Calculated properties

According to r2SCAN meta-GGA, KPO3NH3 (P2_1/c) has a rms displacement at 298 K (H, a) of 0.162 Å, a rms displacement at 298 K (H, b) of 0.162 Å and a rms displacement at 298 K (H, c) of 0.164 Å.
According to r2SCAN meta-GGA, CsAlF4·2H2O (C2/c) has a rms displacement at 298 K (O, a) of 0.134 Å, a rms displacement at 298 K (O, b) of 0.175 Å, a rms displacement at 298 K (O, c) of 0.127 Å, a rms displacement at 298 K (H, a) of 0.158 Å, a rms displacement at 298 K (H, b) of 0.187 Å and a rms displacement at 298 K (H, c) of 0.160 Å.
According to r2SCAN+rVV10, PtAsS4 (C2/m) has a rms displacement at 298 K (S, a) of 0.103 Å, a rms displacement at 298 K (S, b) of 0.092 Å and a rms displacement at 298 K (S, c) of 0.093 Å.
At the r2SCAN+rVV10 level, telluronevskite (Bi3TeSe2) shows a rms displacement at 298 K (Bi, c) of 0.146 Å, a rms displacement at 298 K (Bi, perpendicular to c) of 0.118 Å, a rms displacement at 298 K (Te, c) of 0.121 Å, a rms displacement at 298 K (Te, perpendicular to c) of 0.105 Å, a rms displacement at 298 K (Se, c) of 0.117 Å and a rms displacement at 298 K (Se, perpendicular to c) of 0.103 Å.
At the r2SCAN+U+rVV10 level, FeI2 (C2/m) shows a rms displacement at 298 K (Fe, a) of 0.124 Å, a rms displacement at 298 K (Fe, b) of 0.129 Å, a rms displacement at 298 K (Fe, c) of 0.174 Å, a rms displacement at 298 K (I, a) of 0.123 Å, a rms displacement at 298 K (I, b) of 0.130 Å and a rms displacement at 298 K (I, c) of 0.152 Å.
At the r2SCAN+rVV10 level, C6H6CuN2O4 (C2/c) shows a rms displacement at 298 K (Cu, a) of 0.107 Å, a rms displacement at 298 K (Cu, b) of 0.108 Å, a rms displacement at 298 K (Cu, c) of 0.119 Å, a rms displacement at 298 K (C, a) of 0.122 Å, a rms displacement at 298 K (C, b) of 0.117 Å and a rms displacement at 298 K (C, c) of 0.158 Å.
According to r2SCAN meta-GGA, Au3ScO6 (P-1) has a rms displacement at 298 K (Au, a) of 0.075 Å, a rms displacement at 298 K (Au, b) of 0.067 Å, a rms displacement at 298 K (Au, c) of 0.066 Å, a rms displacement at 298 K (Sc, a) of 0.090 Å, a rms displacement at 298 K (Sc, b) of 0.074 Å and a rms displacement at 298 K (Sc, c) of 0.074 Å.
According to r2SCAN meta-GGA, Sn2In2CuAgS8 (Imm2) has a rms displacement at 298 K (S, a) of 0.091 Å, a rms displacement at 298 K (S, b) of 0.095 Å and a rms displacement at 298 K (S, c) of 0.093 Å.
According to r2SCAN+rVV10, Ba3LaScS6 (R-3c) has a rms displacement at 298 K (Ba, c) of 0.097 Å, a rms displacement at 298 K (Ba, perpendicular to c) of 0.095 Å, a rms displacement at 298 K (La, c) of 0.073 Å, a rms displacement at 298 K (La, perpendicular to c) of 0.092 Å, a rms displacement at 298 K (Sc, c) of 0.076 Å and a rms displacement at 298 K (Sc, perpendicular to c) of 0.089 Å.
According to r2SCAN meta-GGA, ordered MgSe0.5S0.5 (R-3m) has a rms displacement at 298 K (Mg, c) of 0.099 Å, a rms displacement at 298 K (Mg, perpendicular to c) of 0.100 Å, a rms displacement at 298 K (Se, c) of 0.084 Å, a rms displacement at 298 K (Se, perpendicular to c) of 0.083 Å, a rms displacement at 298 K (S, c) of 0.084 Å and a rms displacement at 298 K (S, perpendicular to c) of 0.085 Å.
According to r2SCAN meta-GGA, In4MnMgS8 (R3m) has a rms displacement at 298 K (S, c) of 0.099 Å and a rms displacement at 298 K (S, perpendicular to c) of 0.102 Å.
According to r2SCAN meta-GGA, LiCl·H2O (Cmcm) has a rms displacement at 298 K (Li, a) of 0.216 Å, a rms displacement at 298 K (Li, b) of 0.173 Å, a rms displacement at 298 K (Li, c) of 0.169 Å, a rms displacement at 298 K (O, a) of 0.133 Å, a rms displacement at 298 K (O, b) of 0.133 Å and a rms displacement at 298 K (O, c) of 0.126 Å.
At the r2SCAN+rVV10 level, CrPTeS3 (C2/m) shows a rms displacement at 298 K (Cr, a) of 0.089 Å, a rms displacement at 298 K (Cr, b) of 0.095 Å, a rms displacement at 298 K (Cr, c) of 0.123 Å, a rms displacement at 298 K (P, a) of 0.088 Å, a rms displacement at 298 K (P, b) of 0.102 Å and a rms displacement at 298 K (P, c) of 0.121 Å.
At the r2SCAN+rVV10 level, In2CaSe4 (Cccm) shows a rms displacement at 298 K (Se, a) of 0.112 Å, a rms displacement at 298 K (Se, b) of 0.123 Å and a rms displacement at 298 K (Se, c) of 0.111 Å.
According to r2SCAN+rVV10, ScSr3P3 (Pnma) has a rms displacement at 298 K (P, a) of 0.100 Å, a rms displacement at 298 K (P, b) of 0.092 Å and a rms displacement at 298 K (P, c) of 0.103 Å.
According to r2SCAN meta-GGA, BiYO4 (P2/c) has a rms displacement at 298 K (Y, a) of 0.067 Å, a rms displacement at 298 K (Y, b) of 0.068 Å, a rms displacement at 298 K (Y, c) of 0.070 Å, a rms displacement at 298 K (Bi, a) of 0.062 Å, a rms displacement at 298 K (Bi, b) of 0.071 Å and a rms displacement at 298 K (Bi, c) of 0.069 Å.